DFT results

Ba2O5Sc2 (space group Cmmm, no. 65) by r2SCAN => bulk modulus B_0 112 GPa
AsMo7O32Pb8 (space group P-4, no. 81) by r2SCAN => bulk modulus B_0 74 GPa
CdHf (space group P4/nmm, no. 129) by r2SCAN => bulk modulus B_0 88 GPa
skutterudite Ir2Se3Sn3 by r2SCAN+rVV10 => bulk modulus B_0 109 GPa
CaGaN (space group P4/nmm, no. 129) by r2SCAN+rVV10 => bulk modulus B_0 87 GPa
Cu3PS4 (copper thiophosphate) (space group I-42m, no. 121) by r2SCAN+rVV10 => bulk modulus B_0 93 GPa
Ba2Bi3La2 (space group R-3m, no. 166) by r2SCAN => bulk modulus B_0 20 GPa
Cs6Cu3FeS8Se4Ta2 (space group Fddd, no. 70) by r2SCAN => bulk modulus B_0 18 GPa
BiZnO2Cl (space group P4mm) by r2SCAN => bulk modulus B_0 68 GPa
ordered Sr0.25Ca0.75HfO3 (space group Pm, no. 6) by r2SCAN => bulk modulus B_0 169 GPa
Ba4ZrS6 (space group R-3c) by r2SCAN => bulk modulus B_0 47 GPa
AuBCaF10 (space group P3, no. 143) by r2SCAN+rVV10 => bulk modulus B_0 9 GPa
TiV47Ga15BC16 (space group P1) by r2SCAN => bulk modulus B_0 197 GPa
LiMg2N4ScSr2 (space group P2_1, no. 4) by r2SCAN => bulk modulus B_0 93 GPa
CaHfO8Rb4Y2 (space group Cmce, no. 64) by r2SCAN+rVV10 => bulk modulus B_0 91 GPa
BaPtGa (space group P-6m2) by r2SCAN => bulk modulus B_0 60 GPa
ordered Hf0.5Zr0.5N (space group R-3m, no. 166) by r2SCAN => bulk modulus B_0 270 GPa
IrMoPd (space group P2/m, no. 10) by r2SCAN => bulk modulus B_0 268 GPa
Fe2O3 (ferric oxide) (space group C2/m, no. 12) by r2SCAN+U+rVV10 => bulk modulus B_0 166 GPa; vs observed: Fe2O3 (hematite, R-3c): bulk modulus 202.7 GPa (polycrystal, 298 K, isothermal, ultrasonic interferometry)
BiPdTe (space group P2_13, no. 198) by r2SCAN => bulk modulus B_0 80 GPa
Fe3Mn3Ni2Zr4 (space group R-3m, no. 166) by r2SCAN => bulk modulus B_0 118 GPa
CaInN21OP12 (space group P2_1/m, no. 11) by r2SCAN+rVV10 => bulk modulus B_0 173 GPa
Bi23O37Ru (space group P1, no. 1) by r2SCAN => bulk modulus B_0 41 GPa
CsO6Ti3 (space group C2/m, no. 12) by r2SCAN => bulk modulus B_0 76 GPa